Calculated properties

compound  symmetry  system  theory  remark  substitution energy [eV]
Au1 N1 Ti3  Cmcm  P replacing N, site fraction 1/6  r2SCAN  -  2.65
In1 N2 Zr3  P6_3/mmc  S replacing N, site fraction 1/12  r2SCAN  doubtful  1.40